[hybrid DFT (HSE06)] vanadium (V), (0001) slab, ~11 Å thick, outermost V replaced by Ti: work function φ = 3.14 eV
[DFT (r2SCAN)] FeNb5 in Cmmm, (100)-oriented surface, slab thickness = 9.1 Å (remark: doubtful): work function φ = 4.47 eV